Computed values

Formula	System	Method	Cell parameter a [Å]	b-axis length [Å]	Lattice parameter c [Å]	Mean dopant–neighbour distance over the 4 closest atoms [Å]	ΔV$_{atom}$/V$_{atom}$ [%]
M-gadolinium niobate	substitutional tantalum on the niobium site ($\mathrm{Ta_{Nb}}$), 1 in every 4 substituted	PBEsol	7.033	11.02	5.077	1.901	-0.038